First-principles data

gaseous RuMe(CO), name: carbonyl(methyl)ruthenium by binary-encounter-Bethe (BEB) theory on G0W0 levels//ωB97X-D3(BJ) (remark: not checked against measurements) → maximum total ionisation cross section by electron impact 14.2 Å², position of the maximum in the electron ionisation cross-section 74 eV
amorphous Ga-Zn-O with Ga:Zn = 1:2, O atom (bonded to 4 Zn; 2.61 Å from the defect) at interstitial H (charge -1; as H on metal; nearest metals Zn at 1.6 Å, Zn at 2.0 Å, Zn at 2.7 Å, Zn at 2.9 Å and Zn at 3.0 Å) by HSE06 on r2SCAN geometries (remark: such values missed their lab check; a learned potential made the glass; usually not the lowest form at this charge; includes a lasting rearrangement of the glass) → ¹⁷O NMR quadrupolar coupling parameter C_Q 1.59 MHz
Al₇BN₈ (Cm, #8), Ag on the Al site (Ag_Al), ordered alloy, Wyckoff position 4b, coordinated by 4 N at an average distance of 1.90 Å by DFT-HSE06 → lowest stable charge state q -2 e
wurtzite GaN (P63mc), Sn on Ga's site next to a vacancy of Ga, charge 0, spin 1, about Cs symmetry, nucleus: Ga with 4 N at 1.93 to 1.95 Å, 1.93 Å from the atom with the most spin, mean of 2 alike by PBEsol on HSE06 geometries (remark: the isotropic part lacks core polarization) → Fermi contact term for ⁶⁹Ga -43.5 MHz, axial hyperfine coupling constant b of ⁶⁹Ga (with A∥ = a + 2b) 0.19 MHz
non-crystalline Si₃N₄ with surface concentrations [NH₂] = 4.3 nm⁻² and [NH] = 4.3 nm⁻², etch step (*N)2(*NH)Si(NH2) + HF(g) → (*N)(*NH)SiF(NH2) + *NH (HF breaking the Si-N back bond (to *N)), reacting Si initially has N nearest neighbors at 1.71, 1.71, 1.81 and 1.85 Å and loses its bond to the one at 1.85 Å, 1.16 nm² cell by r2SCAN+rVV10 (remark: its edge-sharing tetrahedra may be unusually reactive; one patch of a glass that a learned potential made; one site of one small amorphous model; the surface is metastable, as it has a lower form) → ΔZPE of reaction, from isolated reactants to product 0.14 eV
amorphous Ga-Zn-O with Ga:Zn = 2:1, Ga atom (bonded to 5 O at 1.87 to 1.95 Å), pristine, quenched model 5 by LAK on r2SCAN geometries (remark: such values missed their lab check; a learned potential made the glass; the sign means little, as η is near 1) → ⁷¹Ga quadrupolar coupling constant C_Q -11.5 MHz
monoclinic ZrO2 (P21/c), Ca on Zr's site next to Nb on Zr's site, charge -1 by DFT-r2SCAN → O Bader charge (one atom, 4.2 Å from the defect center) -1.34 e
diamond (carbon), H interstitial complexed with a substitutional Ge atom (Hᵢ–Ge_C), total spin moment of 1 μB in the 0 charge state and 0 μB in the -1 charge state, with a metastable structure in the 0 charge state by HISS (remark: the pair isn't bound at some charges; such values missed their lab check) → lattice relaxation energy in charge state 0, starting from the relaxed structure of charge state -1 0.16 eV, HR factor, q = 0, starting at the q = -1 geometry 2.0, effective phonon energy ħΩ in charge state 0, along the 0/-1 configuration coordinate 80 meV, lattice relaxation energy in charge state -1, starting from the relaxed structure of charge state 0 0.18 eV, HR factor, q = -1, starting at the q = 0 geometry 2.1, effective phonon energy ħΩ in charge state -1, along the 0/-1 configuration coordinate 86 meV
Si-substituted BP (F-43m, 1.56% Si occupancy on the B site, 6.7×10²⁰ cm⁻³), neutral dopants in a periodic supercell, undoped r2SCAN lattice parameters, without SOC by LAK on r2SCAN geometries (remark: not checked against measurements) → VBM shift upon doping, with host-core alignment -0.025 eV, Bloch character retained by the valence band edge 100 %, Si contribution to the valence band maximum 0.5 %, E_C(doped) − E_C(undoped) with the host cores aligned -0.076 eV, Bloch spectral weight of the CB edge 98 %, fraction of the conduction band edge state on silicon 2.2 %
gaseous Fe(CO)3(thf), name: tricarbonyl(tetrahydrofuran)iron by B2GP-PLYP-D3(BJ)//ωB97X-D3(BJ) (remark: not checked against measurements; spin-contaminated; a ground state's spin is unsure) → first adiabatic ionization energy 5.97 eV
trinickel silicide (Pm3̄m, #221), L1_2 structure, uniaxial tension along [111], all other stress components relaxed by RPBE (remark: past the first instability in r2SCAN) → tensile stress (true) at 25% extension 28.3 GPa, tensile stress (true) at 27.5% extension 27.9 GPa, tensile stress (true) at 30% extension 27.3 GPa
adsorbate-free Mo(110), gain peak (mostly the antisymmetric C-H stretch of CH3 bonded to C) in the infrared difference spectrum (after less before, reacting groups only, field normal to the surface, 20 cm-1 line width) of the step EtSH → SEt* + H* (EtSH dissociates at a bond to H), 1.1 nm² supercell by r2SCAN+rVV10 (remark: not checked against measurements; the product may have lower forms) → infrared intensity per cell of a single line as high as the gain peak 7.2 km/mol
sapphire (aluminum oxide), Zn on the Al site complexed with Ga on the Al site (Zn_Al–Ga_Al), charge 0, spin 1/2, about C1 symmetry, nucleus: Ga with 6 O at 1.89 to 2.09 Å, part of the defect, 4.26 Å from the atom with the most spin by PBEsol on HSE06 geometries (remark: HSE06, which gave the structure, may spread the hole too far) → nuclear quadrupole coupling constant (NQCC) of gallium-69 8.89 MHz, net unpaired spin inside the atomic Voronoi polyhedron -0.001 electrons
α-cristobalite SiO2(101) with 4.9 single silanols per nm², one impact of a neutral 50 eV Ar atom, incident along the normal, aimed at a point 0.1 Å from the highest Si atom, on a line that passes 0.87 Å from O at the top and 1.68 Å from H 0.1 Å above the top, slab at 0 K, depths below the host's highest atom, negative above it by r2SCAN molecular dynamics (remark: one trajectory, not a mean) → instantaneous slab kinetic energy (t = 0.8 fs) 0.00 eV, instantaneous slab kinetic energy (t = 5 fs) 0.00 eV, instantaneous slab kinetic energy (t = 9.2 fs) 0.03 eV, instantaneous slab kinetic energy (t = 13.4 fs) 1.24 eV, instantaneous slab kinetic energy (t = 19 fs) 12.55 eV, instantaneous slab kinetic energy (t = 25.6 fs) 20.41 eV
a 6-atom Co cluster on Si(111), with one CH3 on each top Si atom, lowest form found, unreacted with the surface by DFT-PBEsol (remark: the same calculation in r2SCAN+rVV10 missed its lab check; may include a change of the surface itself; an atom lies within the surface; the lowest form lies wholly beneath the top layer; a larger cell may hold a lower, longer shape) → energy gain per atom on clustering of isolated adatoms (positive if clustering is favorable) 1.05 eV, reaction energy for cluster(N) → cluster(N−1) + isolated adatom, all adsorbed 2.20 eV, formation energy per atom relative to the bulk metal 0.13 eV, E_b/n relative to isolated gas-phase atoms (positive = bound) 5.69 eV, energy cost of dividing into two surface-bound clusters with 4 and 2 atoms 3.09 eV, energy cost of dividing into two surface-bound clusters with 3 and 3 atoms 3.44 eV
bare (011̄2) facet of Cr₂O₃, top Cr atom (originally bonded to 5 O) carrying 3 HCOO (the surface has 3 H on its O atoms), surface unit cell of 1.32 nm² by r2SCAN+rVV10 (remark: a state may be metastable) → atomic charge of Cr from Bader analysis 1.87 e, total ligand charge by Bader partitioning -2.13 e, Δz(Cr), outward positive 1.17 Å, shortest bond length between the Cr atom and the surface 1.88 Å, remaining back-bond count of the Cr atom to the surface 3
reaction H2* → 2 H* on Si-terminated CoSi2(111) precovered with 10.8 H per nm², 1.12 nm² surface supercell by rev-vdW-DF2 (remark: this method missed its lab check on clean surfaces' barriers) → reaction barrier measured from the adsorbed reactant 0.94 eV, activation energy of the reverse reaction from the separately adsorbed products 1.44 eV, E_TS relative to the gas-phase reactant 0.87 eV
Cd-doped InAlP₂ (P-4m2, 1.4×10²¹ cm⁻³, 12.5% of Al sites substituted), neutral dopants arranged periodically in an ordered alloy, fixed undoped r2SCAN cell, without spin-orbit interaction by HSE06 on r2SCAN geometries (remark: not checked against measurements) → E_V − E_F (undoped host with the same number of holes in jellium) 0.317 eV
molybdenum disilicide(0001) surface (P6₂22, #180), C40 crystal cleaved between atomic layers separated by 2.19 Å, 19.7 Å slab ending in Mo and Si at both top and bottom, after relaxation in the 1×1 cell, Si atom nearest the vacuum by DFT-r2SCAN (remark: treated as a metal, though r2SCAN gives it a small gap) → outward displacement from the ideal bulk position 0.03 Å, in-plane shift Δr_∥ from the bulk lattice site 0.07 Å, q_Bader -0.11 e, nearest-neighbour Si-Si distance 2.543 Å
GaMe3 adsorbed on Ge(110), with one H on each top Ge atom, undissociated, 0.74 molecules/nm² by r2SCAN+rVV10 → Q_Bader(adsorbate), net -0.04 e, adsorbate-induced shift of the vacuum level 0.15 eV
tantalum (P4₂/mnm, #136), He interstitial (Heᵢ), competing low-energy geometry, He–Ta coordination number 4, d(He–nearest ideal Ta site) = 1.83 Å by DFT-r2SCAN (remark: not checked against measurements) → energy relative to the most stable r2SCAN site (He with 4 Ta neighbors) excluding zero-point energy 0.01 eV
gas-phase exchange Mo(CH2CHCH2)Cp(CO)2 + SiCl₄ = MoCpCl(CO)2 + SiCl₃CH₂CHCH₂ by ωB97X-D3(BJ) → entropy of activation at 298 K and 1 bar (singlet pathway, from separated reactants) -179.4 J/(mol K), ΔZPVE from the separated reactants to the singlet TS 2.3 kJ mol⁻¹
second transition state in the aqueous oxidation of the Si-H bond of SiH(SiH3)(OH)-H (a cluster model of silicon) by HO2⁻, 3 further explicit waters, etchant at 1 mol/L, multistep oxidation; at this point: H-O forms, Si-H breaks, O-O breaks and H transfer by B3LYP-D4/C-PCM → Si-H bond distance (bond to the leaving group) 1.629 Å, imaginary frequency magnitude 639 cm-1
amorphous mixed oxide of indium, gallium and zinc in the atomic proportions 2:3:1, O atom (bonded to 1 In and 2 Ga; 3.92 Å from the defect) at an O vacancy with one H 2.9 Å away (charge -1; as H on metal; the missing O was bonded to 2 In and 2 Ga; the metals nearest to the vacant site are Zn at 0.9 Å, In at 2.2 Å, In at 2.4 Å, Ga at 2.6 Å and Zn at 3.4 Å) by DFT-r2SCAN (remark: not checked against measurements; a learned potential made the glass; metals trap two of the electrons, and in HSE06 such forms are almost never as stable as charge +1; without the cell's charged background, about 0.2 eV higher per unit of positive charge; with the core hole its sign may differ) → initial-state O 1s core-level binding energy shift relative to the O average in the defect-free film 0.37 eV, defect-induced initial-state shift in the O 1s binding energy of the same atom 0.38 eV